{"formula": "Pca2_1 ZrO₂ (001) slab in vacuum (6 cation layers)", "case": "polar axis along c, 1×2 supercell (53 Å²) with 2 OH⁻ adsorbed on the positive surface and 2 H⁺ on the negative surface, 2 Y substituting for Zr and 1 oxygen vacancy, dopants in the outermost cation layer of the negative polar surface", "xc": "one-shot HSE06 on r²SCAN+rVV10 orbitals and geometries", "remark": "not checked against measurements; includes a lasting rearrangement of the host", "dopant formation energy with bixbyite Y₂O₃ as source and monoclinic ZrO₂ as sink [eV per Y]": -0.316}
{"formula": "a free-standing (001) film of 6 cation layers cut from monoclinic (P21/c) Hf0.5Zr0.5O2", "case": "Hf and Zr in alternate planes, 2×1 cell, bare, doped with 1 Y for Hf and 1 interstitial H per 53 Å² cell, dopants in the second cation layer at the face with the lower vacuum level before doping", "xc": "one-shot HSE06 on r²SCAN+rVV10 orbitals and geometries", "remark": "not checked against measurements; includes a move of the H to the surface", "ΔE_sol for host + bixbyite Y₂O₃ + H₂O → doped host + monoclinic HfO₂ [eV per Y]": -0.880}